DFT results

- rutile SnO2 in P42/mnm, Ti on Sn's site, with the pure elements as reservoirs: HSE06 (remark: a hybrid suits this metal reservoir poorly; not checked against measurements) formation energy with Fermi level in mid gap -4.12 eV, most stable charge with Fermi level in mid gap 0.00 e, formation energy with Fermi level at valence band top (charge +2) -4.55 eV, formation energy with Fermi level at valence band top (charge 0) -4.12 eV
- gas-phase reaction Al(C2H5)Cl2 → AlCl2 + C2H5: r²SCAN-D4//PBE0-D3(BJ) (remark: not checked against measurements) reaction enthalpy at 298 K 296.3 kJ/mol
- the reaction TiCpCl3* + AlCl3* → TiCpCl2* + AlCl4* on Al-terminated Al3Ti(110): RPBE//rev-vdW-DF2 (remark: this method puts whole depositions too far uphill) reaction energy (each species adsorbed separately) 0.05 eV
- baddeleyite-type hafnium dioxide, defect pair of a Si atom occupying a Hf lattice site and interstitial N, charge +2, C1 symmetry, atom: the defect's Si, with 4 O and 1 N as neighbours: r2SCAN single-atom (Einstein) wavenumber (stiffest axis, with all other atoms held) 680 cm-1, single-atom (Einstein) wavenumber (middle axis, with all other atoms held) 616 cm-1, single-atom (Einstein) wavenumber (softest axis, with all other atoms held) 468 cm-1
- heterophase boundary joining fcc Cu(111) to C49-structured HfSi2(001), listed from the bottom up, matched at 19:4 surface cells, strained by up to 1.9%, each crystal's close-packed rows turned from the last one's by 1°: r2SCAN (remark: an idealized interface) interlayer spacing (between the lower Cu and the upper HfSi2) 2.05 Å, shortest Cu-Si distance (between the lower Cu and the upper HfSi2) 2.23 Å, shortest Cu-Hf distance (between the lower Cu and the upper HfSi2) 2.57 Å
- gas-phase reaction Bi(NEt2)3 → Bi(NEt2)2 + NEt2: a collision-limit estimate on ωB97M-V//PBE0-D3(BJ) (remark: not checked against measurements) log10 of an upper bound on the high-pressure rate constant in s⁻¹ (200 °C) 0.8, log10 of an upper bound on the high-pressure rate constant in s⁻¹ (300 °C) 4.3, log10 of an upper bound on the high-pressure rate constant in s⁻¹ (400 °C) 6.7
- reaction Ru(chd)(CO)3* → Ru(cyclo[CH2CHCHCHCHCH])(CO)3* + H* on Ru(0001) precovered with 10.1 O per nm², 1.59 nm² cell, chd: 1,3-cyclohexadiene: r²SCAN+rVV10//rev-vdW-DF2 (remark: this method puts whole depositions too far uphill) reaction energy (each species adsorbed separately) 0.58 eV
- amorphous SiO2 with 4.1 OH/nm², band of the O-H stretch of hydrogen-bonded OH bonded to Si (the highest in wavenumber of 3 such; one mode per cell) at the reacting site before the step O-H* + O-Hf(C5H5)(NMe2)2* → (O)2Hf(C5H5)(NMe2)* + HNMe2 (earlier: HfCp(NMe2)3 binds at O-H and loses NMe2 as HNMe2), 1.5 nm² cell: r²SCAN+rVV10 (remark: one small patch, and a learned potential made the glass) mean length of the stretching bonds 0.976 Å, Cartesian force constant between the bond's two atoms (along the bond) 42.8 eV/Å², hydrogen-bond length from H to O 1.91 Å